Computed values

We ran HSE06 on triclinic C2FeMgO6 (P-1) and found that its calculated min. direct gap is 4.01 eV.

When tetragonal BaCs2Cu2F7 (I4/mmm) is calculated with HSE06, the calculated min. direct gap is 0.66 eV.

When monoclinic Cl6HIrRb (Pm) is calculated with r2SCAN+rVV10, the calculated min. direct gap is 0.35 eV.

When tetragonal Al4O12Sb2Sr (I4/m) is calculated with HSE06, the calculated min. direct gap is 5.30 eV, the calculated band-gap energy (incl. SOC) is 5.30 eV and the calculated spin-orbit-corrected direct band-gap energy is 5.30 eV.

When C13H9N3O2 (P21) is calculated with r2SCAN+rVV10, the calculated min. direct gap is 1.96 eV.

We ran HSE06 on SrMo2O2(P2O7)2 (P21/c) and found that its calculated min. direct gap is 3.22 eV.

When monoclinic Al3FO4 (Cc) is calculated with HSE06, the calculated min. direct gap is 7.40 eV and the calculated band-gap energy (incl. SOC) is 7.40 eV.

When monoclinic Ba2CaO6Pa (P2_1/c) is calculated with HSE06, the calculated min. direct gap is 0.20 eV.

We ran HSE06 on Ca2ScWO6 (C2/m) and found that its calculated min. direct gap is 1.37 eV.

When RbCaInBr6 (P-31c) is calculated with HSE06, the calculated min. direct gap is 4.14 eV, the calculated band-gap energy (incl. SOC) is 3.99 eV and the calculated spin-orbit-corrected direct band-gap energy is 3.99 eV.

When Na3ScBr6 (P-31c) is calculated with HSE06, the calculated min. direct gap is 4.81 eV, the calculated band-gap energy (incl. SOC) is 4.64 eV and the calculated spin-orbit-corrected direct band-gap energy is 4.64 eV.

We ran HSE06 on RbEuCr2O8 (C2/m) and found that its calculated min. direct gap is 3.37 eV.

When orthorhombic stannous carbonate (SnCO3) (Pnma) is calculated with r2SCAN+rVV10, the calculated min. direct gap is 4.39 eV and the calculated band-gap energy (incl. SOC) is 4.00 eV.

We ran HSE06 on triclinic C16H24N6O10 (P-1) and found that its calculated min. direct gap is 2.16 eV and its calculated band-gap energy (incl. SOC) is 2.14 eV.

We ran HSE06 on tetragonal CuF3Fr (P4/mbm) and found that its calculated min. direct gap is 4.94 eV and its calculated band-gap energy (incl. SOC) is 4.93 eV.

We ran HSE06 on monoclinic ClFeO2Sr (C2/m) and found that its calculated min. direct gap is 3.66 eV.

When monoclinic C13H6HgN4OS2 (C2/c) is calculated with r2SCAN+rVV10, the calculated min. direct gap is 2.38 eV and the calculated band-gap energy (incl. SOC) is 2.37 eV.

We ran r2SCAN on triclinic Ag2Cl8Cu3 (P-1) and found that its calculated min. direct gap is 0.32 eV.

We ran r2SCAN on rhombohedral BaO7Pb2Ti2 (R32) and found that its calculated min. direct gap is 4.12 eV and its calculated band-gap energy (incl. SOC) is 3.53 eV.

We ran HSE06 on monoclinic CoNpO5Sr (C2/c) and found that its calculated min. direct gap is 3.10 eV.

We ran r2SCAN+rVV10 on tetragonal Cs2I5OPa (I4mm) and found that its calculated min. direct gap is 2.25 eV and its calculated band-gap energy (incl. SOC) is 1.91 eV.

When trigonal GaNiO6Te (P-31c) is calculated with HSE06, the calculated min. direct gap is 1.05 eV and the calculated band-gap energy (incl. SOC) is 0.98 eV.

We ran r2SCAN+rVV10 on tetragonal Br2CaCl2Fr2 (I4/mmm) and found that its calculated min. direct gap is 5.09 eV, its calculated band-gap energy (incl. SOC) is 4.89 eV and its calculated spin-orbit-corrected direct band-gap energy is 4.89 eV.

We ran HSE06 on rhombohedral Bi2InO6Sc (R3) and found that its calculated min. direct gap is 4.40 eV, its calculated band-gap energy (incl. SOC) is 3.75 eV and its calculated spin-orbit-corrected direct band-gap energy is 3.95 eV.